First-principles data

With r²SCAN+D3(BJ), we obtain for S substituting for O (6-fold site) in Li7TaO6 (space group R3) (1 in 24) a substitution energy of 3.30 eV.
With SOGGA, we obtain for a Sn_Sb center (site 1 of 3) in Al6P2AsSb3 (space group P3m1) (1 out of 12) a substitution energy of 0.76 eV.
With optB88-vdW, we obtain for a Ru_Ta center in L12 Rh3Ta (1 out of 8) (remark: doubtful: it includes the strain energy of another functional's geometry) a substitution energy of 3.20 eV.
With SevenNet-0+D3(BJ) (machine-learned potential), we obtain for an O_N center (3-fold site) in zirconium(IV) nitride (space group R-3m) (1 out of 28) a substitution energy of -2.51 eV.